Calculated properties

According to DFT-r2SCAN, CuMnAl2 (space group P4/mmm) has an electronic DOS in a window of about ±0.2 eV centered on the Fermi energy of 0.388 states/eV per atom, an average v_F of 5.317 10⁵ m/s, a near-E_F spin polarization of -9.18 % and a largest local spin magnetic moment μ_spin of 2.783 μB.

According to DFT-r2SCAN, a (001)-oriented surface of B31 RhGe (9.7 Å thick) has an electronic DOS in a window of about ±0.2 eV centered on the Fermi energy of 0.535 states/eV per atom.

At the DFT (LDA) level, a (11-20)-oriented surface of AlB2-type MoB2 (10.6 Å thick) shows an electronic DOS in a window of about ±0.2 eV centered on the Fermi energy of 0.513 states/eV per atom.

According to r2SCAN+rVV10, Ni3Nb (space group Pmmn) has an electronic DOS in a window of about ±0.2 eV centered on the Fermi energy of 0.624 states/eV per atom.